{"compound": "Mn2 O1 S1", "space_group": "R-3m", "system": "neutral vacancy on the Mn sublattice, 28-atom host supercell, chemical potentials taken from the elemental phases", "method": "DFT-LDA", "remark": "not the ground state; doubtful: it includes the strain energy of another functional's geometry", "defect formation energy [eV]": -0.71}
{"compound": "Ca1 Si1 Sr1", "space_group": "Pnma", "system": "neutral native Ca interstitial, 24-atom host supercell, chemical potentials taken from the elemental phases", "method": "GGA-PBEsol", "defect formation energy [eV]": 2.50}